rhombohedral Si4C(11-20) slab (No. 166), t_film = 5.2 Å
functional: vdW-DF3-opt2
work function: 4.93 eV

rhombohedral Ta2Hf2C3(11-20) slab (No. 160), t_film = 4.8 Å
functional: PBEsol
work function: 3.72 eV

La3NTeSe (P21/m), (110) surface, 11.4 Å film
functional: HSE06
work function: 2.56 eV

orthorhombic Zn2Ag3Mg3(100) slab (No. 71), t_film = 8.3 Å
functional: r²SCAN
work function: 3.67 eV

Nb2Ti3C5 (C2/m), (100) surface, 13.3 Å film
functional: HISS
work function: 3.97 eV

tetragonal Rh4Cr3Mo(100) slab (No. 139), t_film = 3.7 Å
functional: r²SCAN
remark: not the ground state; doubtful
work function: 4.69 eV

Au3In2Bi (Cmcm), (010) surface, 7.7 Å film
functional: LDA
work function: 4.29 eV

monoclinic Zn9Sc2Ca(100) slab (No. 12), t_film = 8.5 Å
functional: HSE06
work function: 3.86 eV

trigonal RuNb2(10-10) slab (No. 164), t_film = 7.8 Å
functional: PBEsol
work function: 4.07 eV

CuFe2Zr3, (110) slab, approximately 9 Å thick, with Zn on the outermost Cu sites
functional: HSE06
work function: 4.22 eV

orthorhombic NpSb2(110) slab (No. 64), t_film = 8.6 Å
functional: r²SCAN
work function: 3.73 eV

tetragonal IrY2Si2(100) slab (No. 127), t_film = 9.7 Å
functional: r2SCAN+SOC
work function: 3.30 eV

monoclinic Ga5Mg(110) slab (No. 12), t_film = 14.7 Å
functional: LDA
work function: 4.37 eV

trigonal SnCuAuAg(11-20) slab (No. 156), t_film = 4.2 Å
functional: PBEsol
work function: 4.40 eV

hexagonal IrRu5(10-10) slab (No. 189), t_film = 12.1 Å
functional: r²SCAN
work function: 4.37 eV

triclinic InAu4Si(100) slab (No. 2), t_film = 4.5 Å
functional: HSE06
remark: doubtful
work function: 4.54 eV

hexagonal BiPbK(10-10) slab (No. 186), t_film = 12.1 Å
functional: r²SCAN
work function: 3.39 eV

La4Zn2In (R-3m), (0001) surface, 8.4 Å film
functional: r2SCAN+SOC
work function: 2.31 eV

tetragonal CrMoTa4(110) slab (No. 123), t_film = 11.2 Å
functional: HSE06
work function: 4.78 eV

cubic AlIrTiMg(110) slab (No. 216), t_film = 13.1 Å
functional: WC
work function: 4.10 eV

cubic Pt2YMg(110) slab (No. 225), t_film = 7.0 Å
functional: r2SCAN+SOC
work function: 3.73 eV

rhombohedral Sn2Mn3(10-11) slab (No. 166), t_film = 4.5 Å
functional: PBEsol+SOC
remark: not the ground state; doubtful
work function: 4.67 eV

MgPt2Zn2Ga2 (R-3m), (11-20) surface, 8.6 Å film
functional: BEEF-vdW
work function: 4.62 eV

tetragonal LaCa(110) slab (No. 129), t_film = 10.5 Å
functional: PBEsol
work function: 2.84 eV